First-principles data

Cu2InAlSe2S2 in P1 / r²SCANh / calculated least direct gap 1.64 eV / calculated band gap with spin-orbit coupling 1.63 eV / density 4.78 g/cm³ / energy above competing phases 41 meV/atom
Pd₂₀Te₇ in R3̄, #148 / r²SCAN / elongation of the equilibrium shape 1 / flatness of the equilibrium shape 1.027 / share of the equilibrium shape on its main form of face 27 % / mean surface energy of the equilibrium shape 0.88 J/m² / formation energy of a 5 nm particle -0.167 eV per atom / sphericity of the equilibrium shape 0.97
Ho₂NiSi₃ in Fmmm, #69 / r²SCAN / density 7.24 g/cm³ / energy above competing phases -20 meV/atom / states at Fermi level 0.41 per eV per atom
CeIn₆PbPt₂ in I4/mmm, #139 / r²SCAN+rVV10 / bulk modulus 83 GPa
β′-molybdic anhydride / r²SCAN (remark: no self-trapped carrier was found) / electron self-trapping energy 0.00 eV
ZnTiN₂ (zinc titanium nitride) in P3m1, #156 / a learned potential, harmonic, on a structure that the potential relaxed and DFT didn't / lowest optical phonon at Γ (negative if imaginary) by a learned potential 79 cm⁻¹ / highest phonon at Γ without the LO shift by a learned potential 719 cm⁻¹ / lowest phonon among the waves that double the cell (negative if imaginary) by a learned potential 53 cm⁻¹ / most imaginary phonon (negative, or 0 if there is none) by a learned potential 0 cm⁻¹ / top of the phonon spectrum by a learned potential 765 cm⁻¹ / mean phonon frequency by a learned potential 369 cm⁻¹
ErFeRu(101) surface in Imma, #74 / r²SCAN+rVV10 / work function 3.06 eV
Fe₁₄GeZn in Cmmm, #65 / r²SCAN / density 7.99 g/cm³ / energy above competing phases 23 meV/atom / cohesive energy 4.43 eV/atom / states at Fermi level 0.47 per eV per atom